Task: estimate the AMSET without the carriers' screening of phonons (r²SCAN's bands fitted to HSE06's, with spin-orbit coupling) result for Nb2Pd3Se8 in Pbam.
Answer: polar optical phonon (POP) fraction of intrinsic hole scattering at room temperature 81 %, AMSET p-type PF_best/PF_worst at room temperature and the optimal doping for the best axis 16.2, (S²σ)_max for hole doping along the highest-PF axis (AMSET, T = 300 K) 32.7 μW/(cm K²), AMSET-predicted p-type electrical conductivity at a carrier density of 10¹⁹ cm⁻³ and T = 300 K 34 S/cm and hole mobility at p = 10¹⁹ cm⁻³ and 300 K (AMSET) 21 cm²/Vs